## outward diffusion of N at the Rh(111) surface, 1.8 N atoms/nm², from its most stable site 2.15 to 4.3 Å deep to that up to 2.15 Å deep
r2SCAN+rVV10 + harmonic transition-state theory on rescaled rev-vdW-DF2 geometries and vibrations results
remark: the slab may have a lower magnetic state
decimal logarithm of the rate constant k in reciprocal seconds at 200 °C: -6.7
decimal logarithm of the rate constant k in reciprocal seconds at 300 °C: -3.3
decimal logarithm of the rate constant k in reciprocal seconds at 400 °C: -0.9

## glassy phosphosilicate network of composition Si₃₂P₄O₇₄ with 0.125 P atoms per Si, reaction Si-O + HCl → Si-Cl + H-O of one molecule with one Si-O bond, attack on the Si of an SiO4 unit at one 1.63 Å bond chosen for a low saddle point, leaving O shared by 2 Si with a bridging angle of 137°
transition-state theory on r2SCAN+rVV10 results
remark: not checked against measurements; the glass is a bond-switching model; may be several orders of magnitude too high; the highest of 2 saddles; rough, as the saddle's unstable mode wasn't resolved; no tunnelling or back reaction
log₁₀ of the elementary-step rate constant in s⁻¹ once the molecule has reached the bond, at 25 °C: -8.2
log10 of the reaction rate per bond in s⁻¹ at 25 °C, in equilibrium with the gas at 1 bar: -8.6

## gas-phase reaction Si(CH3)3(N(C(CH3)(NCH3))(CH3)) → Si(CH2)(CH3)(N(C(CH3)(NCH3))(CH3)) + CH4
transition-state theory on CCSD(T)//PBE0-D3(BJ) with Lindemann falloff results
remark: the same calculation in ωB97M-V missed its lab check on main-group rates
log10(k/s⁻¹) at 300 °C and 100 Pa N₂: -16.8

## penetration of atomic boron into the silicon-terminated (111) surface of C54-phase TiSi₂, axes a < b < c, 1.5 B atoms/nm², from its most stable site on the surface to that up to 2.15 Å deep
rev-vdW-DF2 + harmonic transition-state theory results
remark: not checked against measurements; the clean surface is partly reconstructed
decimal logarithm of the rate constant k in reciprocal seconds at 200 °C: 4.0
decimal logarithm of the rate constant k in reciprocal seconds at 300 °C: 5.6
decimal logarithm of the rate constant k in reciprocal seconds at 400 °C: 6.7

## gas-phase reaction AlH(CH3)Br → Al(CH3) + HBr
transition-state theory on ωB97M(2)//PBE0-D3(BJ) with Lindemann falloff results
remark: the same calculation in ωB97M-V missed its lab check on main-group rates
log10(k/s⁻¹) at 300 °C and 100 Pa N₂: -13.1

## hydrogenated amorphous silicon nitride (SiN:H) with 20% H (modelled as Si44N62H26), reaction Si-N + H2 → Si-H + H-N of one molecule with one Si-N bond, at one 1.8 Å bond picked as typical, with the attacked Si bonded to 4 N, and the leaving N to 3 Si at angles of 113° and 140° to the bond
transition-state theory on r2SCAN+rVV10 results
remark: not checked against measurements; the glass is a bond-switching model; may be several orders of magnitude too high; no tunnelling or back reaction
log₁₀ of the elementary-step rate constant in s⁻¹ once the molecule has reached the bond, at 25 °C: -28.9
log10 of the reaction rate per bond in s⁻¹ at 25 °C, in equilibrium with the gas at 1 bar: -36.6

## amorphous Ga2O3, reaction Ga-O + H2O → Ga-OH + H-O of one molecule with one Ga-O bond, at one 1.84 Å bond picked as typical, with the attacked Ga bonded to 4 O, and the leaving O to 3 Ga at angles of 114° and 114° to the bond
transition-state theory on r2SCAN+rVV10 results
remark: not checked against measurements; a learned potential made the glass; other bonds change too; may be several orders of magnitude too high; the search is unsure in glasses with a metal; the attacked bond doesn't fully break; no tunnelling or back reaction
log₁₀ of the elementary-step rate constant in s⁻¹ once the molecule has reached the bond, at 25 °C: -9.9
log10 of the reaction rate per bond in s⁻¹ at 25 °C, in equilibrium with the gas at 1 bar: -26.0

## outward transport of fluorine atoms at the CoSi₂ (111) facet terminated by silicon, F coverage 2.0 nm⁻², lowest-energy subsurface site (depth ≤ 2.58 Å) → lowest-energy adsorption site
RPBE + harmonic transition-state theory on rescaled rev-vdW-DF2 geometries and vibrations results
remark: not checked against measurements; the thin clean slab is slightly more stable with its upper planes slid; the saddle leads to a state with a displaced host atom
decimal logarithm of the rate constant k in reciprocal seconds at 200 °C: 4.4
decimal logarithm of the rate constant k in reciprocal seconds at 300 °C: 5.9
decimal logarithm of the rate constant k in reciprocal seconds at 400 °C: 6.9

## organosilicate glass (SiCOH) with CH3/Si = 1 (Si₂₂C₂₂O₃₃H₆₆ model), reaction Si-CH3 + H2O → Si-OH + CH4 of one molecule with one Si-CH3 bond, one bond chosen for product stability, 1.83 Å long, coordination 3 O + 1 C at the attacked Si and 3 H + 1 Si at the leaving C, angles to the bond at that C 108°, 111°, 113°
transition-state theory on r2SCAN+rVV10 results
remark: not checked against measurements; the glass is a bond-switching model; may be several orders of magnitude too high; no tunnelling or back reaction
log₁₀ of the elementary-step rate constant in s⁻¹ once the molecule has reached the bond, at 25 °C: -19.0
log10 of the reaction rate per bond in s⁻¹ at 25 °C, in equilibrium with the gas at 1 bar: -26.0

## outward diffusive transport of H at the mixed Co–Si termination of CoSi(100), the most weakly bound atom of an adsorbed layer of 10.3 H atoms/nm² (8 per cell), with the others left on the surface, from its most stable site up to 2.15 Å deep to that on the surface, no tunneling
RPBE + harmonic transition-state theory on rescaled rev-vdW-DF2 geometries and vibrations results
remark: not checked against measurements; metastable, as a structure with two adatoms bonded lies lower; rough, as the saddle is mainly a motion of other atoms; almost no barrier, so only a formal rate
decimal logarithm of the rate constant k in reciprocal seconds at 200 °C: 13.0
decimal logarithm of the rate constant k in reciprocal seconds at 300 °C: 13.1
decimal logarithm of the rate constant k in reciprocal seconds at 400 °C: 13.1

## outward diffusion of H at the Ni-terminated δ-Ni2Si(100) surface, axes b < a < c, 1.9 H atoms/nm², from its most stable site 2.15 to 4.3 Å deep to that up to 2.15 Å deep, no tunneling
BEEF-vdW + harmonic transition-state theory on rescaled rev-vdW-DF2 geometries and vibrations results
remark: not checked against measurements
decimal logarithm of the rate constant k in reciprocal seconds at 200 °C: 9.4
decimal logarithm of the rate constant k in reciprocal seconds at 300 °C: 10.0
decimal logarithm of the rate constant k in reciprocal seconds at 400 °C: 10.4

## a-Y₂Si₂O₇, reaction Si-O + H2O → Si-OH + H-O of one molecule with one Si-O bond, breaking one 1.7 Å bond picked to give a low-energy product, where the target Si has 4 bonds to O and the outgoing O has 2 to Si and 1 to Y, the breaking one meeting the others at 128° and 139°
transition-state theory on r2SCAN+rVV10 results
remark: not checked against measurements; a learned potential made the glass; other bonds change too; may be several orders of magnitude too high; the search is unsure in glasses with a metal; the highest of 3 saddles; the H passes by way of another atom; includes the molecule's move from another atom, where it may react more easily; rough, as the saddle's unstable mode wasn't resolved; no tunnelling or back reaction
log₁₀ of the elementary-step rate constant in s⁻¹ once the molecule has reached the bond, at 25 °C: -12.4

## inward diffusion of H at the Al-terminated RuAl(100) surface, the most weakly bound atom of an adsorbed layer of 9.8 H atoms/nm² (7 per cell), with the others left on the surface, from its most stable site on the surface to that up to 2.15 Å deep, no tunneling
RPBE + harmonic transition-state theory on rescaled rev-vdW-DF2 geometries and vibrations results
remark: not checked against measurements
decimal logarithm of the rate constant k in reciprocal seconds at 200 °C: 1.7
decimal logarithm of the rate constant k in reciprocal seconds at 300 °C: 3.7
decimal logarithm of the rate constant k in reciprocal seconds at 400 °C: 5.0

## O penetration into Pt(111), O at 2.1 at./nm², from its strongest binding site on the surface to its strongest within 2.15 Å below it
RPBE + harmonic transition-state theory on rescaled rev-vdW-DF2 geometries and vibrations results
decimal logarithm of the rate constant k in reciprocal seconds at 200 °C: -22.9
decimal logarithm of the rate constant k in reciprocal seconds at 300 °C: -16.6
decimal logarithm of the rate constant k in reciprocal seconds at 400 °C: -12.2

## gas-phase reaction Al(N(CH3)2)2(EtCp) → AlH(N(CH3)2)(EtCp) + CH3NCH2
transition-state theory on r2SCAN-D4//PBE0-D3(BJ) with Lindemann falloff results
remark: the same calculation in ωB97M-V missed its lab check on main-group rates
log10(k/s⁻¹) at 300 °C and 100 Pa N₂: -1.5

## diffusion of O toward the bulk at the Al-terminated θ-CuAl₂(001) surface, O at 1.4 at./nm², from its strongest binding site on the surface to its strongest within 2.15 Å below it
rev-vdW-DF2 + harmonic transition-state theory results
remark: not checked against measurements
decimal logarithm of the rate constant k in reciprocal seconds at 200 °C: -5.3
decimal logarithm of the rate constant k in reciprocal seconds at 300 °C: -2.1
decimal logarithm of the rate constant k in reciprocal seconds at 400 °C: 0.1